DFT results

Crystal  Space group  System  Functional  Remark  Result
CuFeCl3Br  P1  neutral Br vacancy, 24-atom cell  HSEsol  -  theoretical energy gap between occupied and unoccupied states 1.043 eV; M_tot per cell 1 μ_B; maximum local spin moment 3.950 μ_B
zinc-blende MgSe  -  Rh on the Mg site (Rh_Mg), 6.25% Rh substitution  DFT (LDA)  -  theoretical energy gap between occupied and unoccupied states 0.541 eV
double perovskite FeCa₂SbO₆  -  neutral Fe on the Ca site (Fe_Ca), 40-site supercell  DSH  not the ground state  theoretical energy gap between occupied and unoccupied states 3.734 eV; M_tot per cell 24 μ_B; maximum local spin moment 4.386 μ_B
Ga₂In₂BAs₅  I4̄m2, #119  C on the B site (C_B), 1-in-5 replacement  DFT (LDA)  -  theoretical energy gap between occupied and unoccupied states 0.000 eV
ordered In₀.₆₂₅Al₀.₃₇₅As  R3m, #160  Si on the As site (Si_As) (site 3 of 8), 1-in-24 replacement  DFT (LDA)  -  theoretical energy gap between occupied and unoccupied states 0.000 eV
AlGaIn₅P₇  R3m, #160  neutral Al on the P site (Al_P) (site 3 of 7), 42-site supercell  DFT-PBEsol  -  theoretical energy gap between occupied and unoccupied states 0.000 eV
orthorhombic CuGeO₃  Pmma, #51  Ga on the Cu site (Ga_Cu), 1-in-6 replacement  rVV10  not the ground state  theoretical energy gap between occupied and unoccupied states 0.000 eV
AuCaSrN  P2₁/m, #11  -  WC  -  theoretical energy gap between occupied and unoccupied states 0.000 eV
VTa₃N₄  P6̄m2, #187  neutral vanadium on the Ta site (site 2 of 2), 32-site supercell  hybrid DFT (HSE06)  -  theoretical energy gap between occupied and unoccupied states 0.000 eV
chalcopyrite InCuTe₂  -  -  vdW-DF-cx  -  theoretical energy gap between occupied and unoccupied states 0.093 eV
InLuBa₂Se₅  P2₁, #4  neutral In vacancy defect (Vac_In), 36-site supercell  hybrid DFT (HSE06)  -  theoretical energy gap between occupied and unoccupied states 1.211 eV; M_tot per cell 1 μ_B; maximum local spin moment 0.390 μ_B
Ga₂TiF₈  C2/m, #12  Ge on the Ga site (Ge_Ga), 1-in-6 replacement  DSH  -  theoretical energy gap between occupied and unoccupied states 3.707 eV; M_tot per cell 1 μ_B; maximum local spin moment 0.778 μ_B
chalcopyrite SnCdAs₂  I4̄2d, #122  Te on the Cd site (Te_Cd), 1-in-8 replacement  DFT-PBEsol  -  theoretical energy gap between occupied and unoccupied states 0.000 eV
Sn₃Ge₈Si  Pmm2, #25  neutral Sn vacancy defect (Vac_Sn) (next to 4 Ge), 24-site supercell  hybrid DFT (HSE06)  -  theoretical energy gap between occupied and unoccupied states 0.000 eV
Mo₂WS₅Te  P3m1, #156  neutral S vacancy defect (Vac_S) (site 1 of 5), 36-site supercell  hybrid DFT (HSE06)  -  theoretical energy gap between occupied and unoccupied states 0.000 eV
BiCuBa  P6₃/mmc, #194  Sn on the Bi site (Sn_Bi), 1-in-8 replacement  r2SCAN+rVV10  -  theoretical energy gap between occupied and unoccupied states 0.000 eV
Ga2Al2AsSb3  C2  neutral As vacancy, 32-atom cell  MS0  -  theoretical energy gap between occupied and unoccupied states 0.000 eV
NaTePO₅  P1̄, #2  N on the O site (N_O) (site 5 of 5), 1-in-20 replacement  r2SCAN0  -  theoretical energy gap between occupied and unoccupied states 3.307 eV; M_tot per cell 1 μ_B; maximum local spin moment 0.580 μ_B
AlGa₄In₂Sb₇  Imm2, #44  neutral In on the Sb site (In_Sb) (next to 1 Al and 3 Ga), 28-site supercell  optPBE-vdW  -  theoretical energy gap between occupied and unoccupied states 0.000 eV
Ga₆P₂As₃Sb  Pmm2, #25  Mg on the Ga site (Mg_Ga) (site 1 of 4), 1-in-12 replacement  DFT-PBEsol  -  theoretical energy gap between occupied and unoccupied states 0.000 eV
Ba8Sr4O11N  C2  -  B3LYP  -  theoretical energy gap between occupied and unoccupied states 2.558 eV; maximum local spin moment 0.833 μ_B
orthorhombic V₂O₅  Pmmn, #59  P on the O site (P_O) (2-fold site), 1-in-20 replacement  hybrid DFT (HSE06)  -  theoretical energy gap between occupied and unoccupied states 0.750 eV; M_tot per cell 3 μ_B; maximum local spin moment 0.715 μ_B
AlFe₂Mn  I4/mmm, #139  Ga on the Al site (Ga_Al), 1-in-8 replacement  optPBE-vdW  -  theoretical energy gap between occupied and unoccupied states 0.018 eV
AlRuCrHf  F4̄3m, #216  Ti on the Cr site (Ti_Cr), 1-in-8 replacement  DFT (LDA)  doubtful: the moment doesn't fit the electron count, so bands are partly filled on this k-mesh  theoretical energy gap between occupied and unoccupied states 0.000 eV